Simulation summary

Pb4O(BO3)(PO4) (P21/c) by r2SCAN with HSE06 band edges => p type limit above valence band 1.20 eV
Cu3VTe3Se (R3m), (11-20) surface, ending in half a plane of Cu2Te2 over CuVTeSe, from the bulk band edges by r²SCAN => electron affinity 3.71 eV
calcite-type vanadium(III) borate (#167), neutral vacancy on the O sublattice, O-rich conditions by r2SCAN+U => change of net moment 0.0 μB
CuPt2S4 (P2/m), Br on S's site, site 2m at 0.25 0 0.76 by r2SCAN with HSE06 band edges => unpaired electrons (charge +1) 0.00, unpaired electrons (charge 0) 1
MgZnSe$_2$ (#31), Pr dopant on a Zn site, in the growth environment that most promotes this defect by r2SCAN+rVV10 with HSE06 band edges => formation energy with Fermi level in mid gap 1.39 eV
Na$_4$Ag$_2$BiP (#38) by r²SCAN => volume 24.5 Å³ per atom
Sr$_3$MnSi$_2$O$_8$ (11$\bar{2}$0) (#164), terminated by 2 O, with Sr$_3$MnSi$_2$O$_4$ beneath, from the bulk band edges by r2SCAN+U => electron affinity 1.26 eV
zinc-blende boron monoarsenide (#216), interstitial Co (Co$_{i}$) diffusion, q = +1, unpaired electrons: 2 by r²SCAN => migration barrier (in all three dimensions) 1.92 eV